Computed values

rev-vdW-DF2 gives the reaction Rh(acac)(cod)(g) + 1/18 (CH3)3CNH2(g) → Rh(s) + 25/18 CH3CCH(g) + CH2CO(g) + 3 C2H4(g) + 1/18 HCN(g) + CO(g) (acac: acetylacetonate, cod: 1,5-cyclooctadiene) (remark: this method missed its lab check, putting depositions too far uphill) an E$_{elec}$(products) − E$_{elec}$(reactants) of 6.88 eV, a Δ$_{r}$G at 200 °C, p$_{i}$ = 1 bar for every gas of 1.71 eV, a Δ$_{r}$G at 300 °C, p$_{i}$ = 1 bar for every gas of 0.75 eV and a Δ$_{r}$G at 400 °C, p$_{i}$ = 1 bar for every gas of -0.20 eV.

RPBE//rev-vdW-DF2 predicts that the reaction Ru(C2H5)Cp(CO)2(g) + 2 CH3CH2OH(g) → Ru(s) + 2 CH3CHO(g) + 7/2 C2H4(g) + 2 CO(g) (remark: this method missed its lab check, putting depositions too far uphill) has an E$_{elec}$(products) − E$_{elec}$(reactants) of 3.37 eV, a Δ$_{r}$G at 200 °C, p$_{i}$ = 1 bar for every gas of -0.53 eV, a Δ$_{r}$G at 300 °C, p$_{i}$ = 1 bar for every gas of -1.24 eV and a Δ$_{r}$G at 400 °C, p$_{i}$ = 1 bar for every gas of -1.94 eV.

optB88-vdW//rev-vdW-DF2 gives the reaction MoHCp(CO)3(g) + 5 HCOOH(g) → Mo(s) + 13 CO(g) + 8 H2(g) (remark: this method missed its lab check, putting depositions too far uphill) an E$_{elec}$(products) − E$_{elec}$(reactants) of 13.63 eV, a Δ$_{r}$G at 200 °C, p$_{i}$ = 1 bar for every gas of 1.47 eV, a Δ$_{r}$G at 300 °C, p$_{i}$ = 1 bar for every gas of -0.61 eV and a Δ$_{r}$G at 400 °C, p$_{i}$ = 1 bar for every gas of -2.70 eV.